compound, symmetry, system, functional, remark, result
FePS, P2₁/c, N_S, r2SCAN with HSE06 band edges, -, trap level Et − Ev (2+/1+) 0.48 eV; trap depth Ec − Et (2+/1+) 0.71 eV; trap level Et − Ev (1+/0) 0.78 eV; trap depth Ec − Et (1+/0) 0.41 eV; trap level Et − Ev (0/1-) 0.81 eV; trap depth Ec − Et (0/1-) 0.38 eV
zircon-type ZrSiO₄, -, "interstitial Ti diffusion, net charge +4", hybrid DFT (HSE06), "In r2SCAN a form with the displaced host atom further from the guest, or the host further rearranged, lies up to 0.6 eV below the lowest compact form; this method missed its lab check", ΔEm ([0 0 1] direction) 0.66 eV
ErKO₂, R3̄m, "Vac_Er, growth conditions most conducive to defect formation", r2SCAN with HSE06 band edges, -, E_form at the VBM (q = +3) 3.73 eV; E_form at the VBM (q = +1) 4.25 eV; E_form at the VBM (q = -2) 7.23 eV; E_form at the VBM (q = -3) 9.49 eV
BaNi4O8, R-3m, "(01-12) surface, ending in O over O and 2 Ni, from the bulk band edges", hybrid DFT (HSE06), -, CBM depth below vacuum 5.28 eV
Cu2CdGeTe4, I-42m, "(101) surface, ending in half a plane of Cd over Te", r2SCAN+rVV10, -, mean tensile surface stress (τ11 + τ22)/2 -0.2 N/m
HfScCuS₄, Imma, Al_Hf, r2SCAN with HSE06 band edges, -, trap level Et − Ev (0/1-) 0.01 eV; trap depth Ec − Et (0/1-) 0.89 eV
V₄Si₂C, Pbam, "(100) surface plane, V termination above V and Si", DFT (r2SCAN), -, mean tensile surface stress (τ11 + τ22)/2 1.3 N/m
Al₁₄Mg₃O₂₄, Cm, "Vac_Al, Wyckoff position 4b at (0.0, 0.25, 0.38)", hybrid DFT (HSE06), -, trap level Et − Ev (1-/2-) 1.46 eV; trap depth Ec − Et (1-/2-) 4.97 eV; trap level Et − Ev (2-/3-) 2.19 eV; trap depth Ec − Et (2-/3-) 4.25 eV